formula	system	theory	remark	result
bare W(110) surface	reaction [C4H9S]* + Mo(C6H6)2 → [C4H9S]Mo(C6H6)* + C6H6 at a full inhibitor layer of butanethiol (bound by BuSH → C4H9S* + ½ H2; 6.1 per nm²), 1.48 nm² cell	r2SCAN+rVV10	not checked against measurements; from a constrained structure, not a true saddle	activation barrier from the adsorbed state 9.14 eV
a-InGaZnO<sub>4</sub> with a surface OH coverage of 6.9 per nm²	reaction O-H* + Ru(PhEt)(Et-chd) → O-Ru(Et-chd)(PhEt·H)* (Ru(PhEt)(Et-chd) = (1-ethyl-1,4-cyclohexadiene)(ethylbenzene)ruthenium), 1.16 nm² cell	r2SCAN+rVV10	this method missed its lab check on barriers; a higher saddle may lie on the way; a lower path may exist; an unconfirmed saddle; crowded by its periodic images; one patch of a glass that a learned potential made; the slab has a lower form	activation barrier from the adsorbed state 1.33 eV; TS energy relative to separated reactants 0.07 eV
a-HfO<sub>2</sub> with 6.7 F/nm²	reaction F* + Hf(MeCp)2Me(OMe) → Me* + Hf(MeCp)2F(OMe) (Hf(MeCp)2Me(OMe) = methoxo(methyl)bis(methylcyclopentadienyl)hafnium), 1.19 nm² cell	rev-vdW-DF2//r2SCAN+rVV10	r2SCAN+rVV10 missed its lab check on barriers; a lower path may exist; one patch of a glass that a learned potential made; the slab has a lower form	activation barrier from the adsorbed state 1.49 eV; TS energy relative to separated reactants -0.09 eV
bare TiN(100)	reaction [C6H6N]* + ZrCp(NMe2)3 → NMe2* + [C6H6N]Zr(C5H5)(NMe2)2 (ZrCp(NMe2)3 = (cyclopentadienyl)tris(dimethylamido)zirconium) at a full inhibitor layer of aniline (bound by aniline → C6H6N* + ½ H2; 4.5 per nm²), 1.78 nm² cell	rev-vdW-DF2//r2SCAN+rVV10	not checked against measurements; from a constrained structure, not a true saddle; its electronic state is in doubt	activation barrier from the adsorbed state 5.86 eV